Crystal; Case; Theory; Remark; Result
Cl at a Σ = 5 (001) twist boundary in fcc Rh; A = 0.72 nm² per solute; PBEsol; the same calculation in r2SCAN missed its lab check; ΔE_seg for the most stable segregation site, bulk Rh substitutional reference (negative = attractive) -1.49 eV
chlorine at the coincidence-lattice interface of rhodium (111) with the titanium-terminated (111) face of TiN; substituting for Rh 1.2 Å from the interface plane, one solute atom per 1.00 nm², matched at 16:13 surface cells, rotated by 13.9°, TiN strained by -0.4% and -0.4%; r2SCAN; "not checked against measurements; an idealized interface, with no sites tried inside the TiN"; impurity segregation energy with respect to the substitutional position in bulk Rh (negative = attractive) -0.76 eV